Computed values

Ru deposition on an Ru(0001) substrate by thermal ALD with sequential exposures to Ru(MeNC(Me)NMe)2(CO)2 and H2, doses: 10 Pa for 2 s then 100 Pa for 10 s, with 5 s purges, Me-amd: N,N'-dimethylacetamidinate
functional: a mean-field microkinetic model on RPBE//rev-vdW-DF2 (worse than guessing on published processes)
remark: this model missed its lab check; the precursor already loosens a ligand as it lands; the model has no sink for the precursor's carbon, so any that stays limits growth; no growth of Ru, with solid C favoured; that may be false, as this functional puts deposition too far uphill
net per-cycle Ru growth at 200 °C: 0.00 atoms/nm²

thermal ALD of RuSi using Ru3(CO)12 followed by SiH3CH3 on Ru/Si-terminated CsCl-type RuSi(110), doses: 10 Pa for 2 s then 100 Pa for 10 s, with 5 s purges
functional: a mean-field microkinetic model on r2SCAN+rVV10//rev-vdW-DF2 (worse than guessing on published processes)
remark: this model missed its lab check; growth from the precursor alone may be false; the model has no sink for the precursor's carbon, so any that stays limits growth; saturation is unsure, as dense layers rebuild the surface; unlimited, CVD-like growth from an endless supply of gas, off the film's composition, with solid C favoured
net per-cycle Ru growth at 300 °C: 100 atoms/nm²